First-principles data

| Formula | Symmetry | Case | Method | Remark | Result |
|---|---|---|---|---|---|
| InGaZnO₄:As (R3m, 11.1% substitution on the Zn site, [As] = 1.4×10²¹ cm⁻³) | - | crystal with Ga and Zn in separate layers, periodic array of neutral dopants, at the undoped r2SCAN lattice, site symmetry 1 | DFT (r2SCAN) | not checked against measurements; another form is close in energy, and other methods may prefer it | average relative lattice constant change expected on relaxing the supercell 0.422 %; fractional change in the c lattice constant if the supercell were relaxed 0.554 %; eigenstrain perpendicular to the c axis 0.356 %; solute lattice expansion coefficient (linear strain per solute number density) 3.10 Å3; calculated bandgap variation arising from impurity-induced lattice strain alone -0.052 eV |
| the gas-phase ligand exchange Hf(CH3)2F2 + Al(CH3)3 → Hf(CH3)3F + Al(CH3)2F | - | - | r2SCAN-D4//ωB97X-D3(BJ) | not checked against measurements | ΔH_rxn at 298 K 35.5 kJ/mol |
| 4H-silicon carbide | - | defect pair of Cl on the C site and Be on the Si site, energetically preferred configuration in each charge state | hybrid DFT (HSE06) | not checked against measurements | ΔE_f (q = +1, E_F = E_VBM) at a hydrostatic volume change ΔV/V_0 = -1.5% 146 meV; ΔE_f (q = +1, E_F = E_VBM) at a hydrostatic volume change ΔV/V_0 = +1.5% -148 meV; strain-induced shift in formation energy under -2% in-plane biaxial strain on (001), q = +1, E_F = E_VBM 426 meV; strain-induced shift in formation energy under +2% in-plane biaxial strain on (001), q = +1, E_F = E_VBM -293 meV; change in defect formation energy at -1% strain under uniaxial stress along [100] for charge state +1, most favorable orientation, Fermi level at the VBM 135 meV; change in defect formation energy at +1% strain under uniaxial stress along [100] for charge state +1, most favorable orientation, Fermi level at the VBM -43 meV |
| P21/c HfO₂ with 6.25% of the cations replaced by Ce | - | in-plane cell vectors of the polar phase's (001) plane scaled by +3% biaxial strain, own orientation of lowest energy, one special quasi-random Hf₃₀Ce₂O₆₄ cell | DFT (r2SCAN) | not checked against measurements | energy relative to the polar o-phase (Pca2_1) film -109.4 meV per formula unit |
| single Ir interstitial in low-density amorphous SiO₂ | - | charge -1 e, most stable site in each amorphous cell, cell-averaged | DFT (r2SCAN) | the glass is a bond-switching model | electrons lost by Ir according to Bader charge analysis -0.78 e; net spin moment 0.0 Bohr magnetons |
| monoclinic ZrO2 | P21/c | Os on Zr's site, charge +1, spin 3/2, about C1 symmetry, nucleus: Os with 6 O at 1.90 to 2.04 Å, part of the defect and with the most spin | DD-PBE0 on HSE06 geometries | transition-metal guests' couplings missed their lab check; the orbital term is left out, and may be large; the isotropic part lacks core polarization | dipolar hyperfine coupling constant T of ¹⁸⁹Os (A_∥ = A_iso + 2T) 5.24 MHz |
| tungsten disilicide | I4/mmm | freestanding 1.14 nm (110) film, 5 atomic layers thick, top surface covered by an ordered fluorine overlayer at 5.6 atoms nm⁻² | RPBE on rescaled r2SCAN geometries | functionals differ widely on its moments | maximum atomic magnetic moment 0.00 Bohr magnetons |
| Si–O scission by 2 HF(aq) in the Si(OSiH₃)(OH)F-OSiH₃ cluster representing SiO₂ | - | 3 extra explicit H2O, [preassociated etchant] = 1 M, associative mechanism | ωB97M-V/SMD//B3LYP-D4 | this method missed its lab check | Gibbs energy of activation at 25 °C taken as the largest increase from the reactants or any preceding minimum 47.6 kJ/mol; log10 k (Eyring, per bond, k in s⁻¹, 25 °C, 1 M preassociated etchant) 4.5 |
| bare rutile GeO2(110) | - | top Ge atom (originally bonded to 5 O) carrying 4 hfac (the surface has 4 H on its O atoms), 1.43 nm² cell | r2SCAN+rVV10 | a state may be metastable; crowded by its periodic images; sensitive to the slab's thickness | q_Bader(Ge) 2.63 e; total Bader charge of the ligands -2.70 e; Ge atom outward displacement 5.11 Å; CN of Ge to the surface (remaining bonds, excluding ligands) 0 |
| Pt(111)-(2×2)-O (θ = 1/4, fcc sites) | - | C atom (in C5H5; bonded to H and 2 C; one of 2 alike) of the adsorbed product of the step RuCp2 → Ru(C5H5)* + C5H5*, adsorbate coverage of 0.94 per nm² | r2SCAN on r2SCAN+rVV10 geometries | the program warned about the relaxation's electronic state; the product may have lower forms | ground-state partial charge on C from Bader analysis -0.04 e; Bader charge on core-ionised C, counting the hole's positive charge -1.25 e; Bader electron gain ΔN of the adsorbate in response to core ionization (overestimates the transferred charge) 0.84 |
| bare Ir(111) | - | ordered monolayer of the amine C4H11N (R-NH2 → RNH2*, R = butyl) | BEEF-vdW on rev-vdW-DF2 geometries | not checked against measurements; a thicker slab probably binds a little more strongly; a small difference, which magnifies errors | reaction energy per additional molecule as coverage goes from 3.93 to 4.49 nm⁻² (negative if favourable) -0.7 eV; reaction energy per additional molecule as coverage goes from 4.49 to 5.24 nm⁻² (negative if favourable) -0.3 eV |
| polar orthorhombic (Pca21) ZrO2 with Ti on 12.5% of the cation sites | - | (111) film at -2% biaxial strain, one quasi-random Zr28Ti4O64 cell, uniform polarization reversal with the polar and spacer layers swapping roles | r2SCAN+rVV10 | - | average anion displacement during polarization switching, measured against the cations 0.610 Å; average dynamical charge per anion along the switching path -1.99 e |